Simulation summary

SiCl2F2* dissociation into SiClF2* and Cl* on the Si-terminated C49-TiSi2(021) surface (a < c < b)
functional: rev-vdW-DF2
remark: not checked against measurements
energy change of the surface reaction, each species adsorbed on its own: -1.11 eV

the reaction chain-C6* → CCCC* + C2* on Al/Co-terminated CoAl(110), chain-C6: a chain of bare carbon atoms
functional: RPBE//rev-vdW-DF2
remark: not checked against measurements; the program warned about an electronic state
energy change of the surface reaction, each species adsorbed on its own: 0.31 eV

*CH3CH2CH2CH → *CH3CH2CH2C + *H over Rh(211)
functional: RPBE//rev-vdW-DF2
remark: not checked against measurements
energy change of the surface reaction, each species adsorbed on its own: -0.15 eV

a-SiO2, reaction Si-O + HBr → Si-Br + H-O of one molecule with one Si-O bond, site-averaged over 3 representative bonds
functional: r2SCAN+rVV10
remark: this method missed its lab check on reaction energies; a learned potential made the glass; at some sites the attacked bond doesn't fully break
product-state energy with the free molecule plus empty glass as the zero of energy (negative = more stable): 1.22 eV

the reaction Ir(C2H4)(Cp)* → Ir(C2H4)* + (Cp)* on Ir(211)
functional: rev-vdW-DF2
remark: this method puts whole depositions too far uphill
energy change of the surface reaction, each species adsorbed on its own: -1.00 eV

a-MoO3 with 4.1 OH/nm² (Mo native oxide model), reaction O-H* + HfCl4 → O-HfCl3* + HCl at a full inhibitor layer of acetic acid (bound by AcOH + OH* → C2H3O2* + H2O; 4.1 per nm²), less one molecule per cell,, slab cell with a surface area of 1.46 nm²
functional: r2SCAN+rVV10
remark: not checked against measurements; a structure isn't fully relaxed; one patch of a glass that a learned potential made; the reference layer relaxed to a lower form
net reaction energy with reactants and products at infinite separation: -0.74 eV

SiH3SiH2SiH2* → SiH3SiH2* + SiH2* on Si-terminated TaSi2(10-12)
functional: r2SCAN+rVV10//rev-vdW-DF2
remark: not checked against measurements
energy change of the surface reaction, each species adsorbed on its own: -0.72 eV

bare TiN(100), reaction RuO4 → RuO3* + O* at a full inhibitor layer of butanethiol (bound by BuSH → C4H9S* + ½ H2; 5.6 per nm²), less one molecule per cell,, 1.78 nm² cell
functional: optB88-vdW//r2SCAN+rVV10
remark: not checked against measurements; the inhibitors move aside, over an unknown barrier; the reference layer relaxed to a lower form
adsorbed-product state energy with respect to the isolated reactants: -4.62 eV